DFT results

- CuAmO₂ (R3̄m): r²SCAN shear modulus of elasticity 29 GPa, elastic modulus 79 GPa
- Sn(SO₄)(SeO₄) (P3̄): r²SCAN+rVV10 electron band mass 0.71 m_0
- ordered Mg₀.₅Zn₀.₅GaAlTeSe₃ (P2): the study of doping limits (r²SCAN+rVV10, against HSE06's band edges) n-type doping limit below the CBM 0.74 eV
- SrLaO₂(O₂) (Cm): HSE calculated band gap 1.76 eV